DFT results

Calculations on α-As (ε_[11̄00] = +1%, uniaxial) with HSE06+D3(BJ) yield an energy relative to the unstrained structure of 0.496 meV atom⁻¹ and a uniaxial normal stress (compression negative) of 0.761 GPa.